First-principles data

In experiments on MgF2 (P42/mnm), the static permittivity is 5 (bulk value).
Task: estimate the r2SCAN+rVV10 result for tetragonal magnesium fluoride (I4/m, #87).
Answer: static dielectric constant κ 3.7

Q: What does DFT (r2SCAN) give for orthorhombic Ti2O3F2 (Cmmm, #65)?
A: The static dielectric constant κ is 46.9.